Calculations on H at an interstitial site (H_{i}) in rhombohedral K3Pd8Hg (space group R3m) with BEEF-vdW yield a binding energy (BE) of one additional H atom of 0.40 eV, a V(host + one H atom) − V(host) of 6.1 Å^3 and a difference in total cell magnetic moment (with minus without one interstitial H atom) of 0.00 μB.
Calculations on H at an interstitial site (H_{i}) in L12 Ni3Pt (space group Pm-3m) with r²SCAN yield a binding energy (BE) of one additional H atom of -0.17 eV, a V(host + one H atom) − V(host) of 1.8 Å^3, a difference in total cell magnetic moment (with minus without one interstitial H atom) of -0.92 μB and a decrease in total magnetic moment on adding one H atom of 0.92 μB.
Calculations on H at an interstitial site (H_{i}) in G-phase Ti6Co7Al16 with r²SCAN yield a binding energy (BE) of one additional H atom of 1.22 eV, a V(host + one H atom) − V(host) of 0.9 Å^3 and a difference in total cell magnetic moment (with minus without one interstitial H atom) of -0.73 μB.
With r²SCAN, we obtain for H at an interstitial site (H_{i}) in hexagonal Ta2NbAl3B12 (space group P6/mmm) (remark: in a cell of 18 atoms) a binding energy (BE) of one additional H atom of -1.87 eV and a V(host + one H atom) − V(host) of 3.8 Å^3.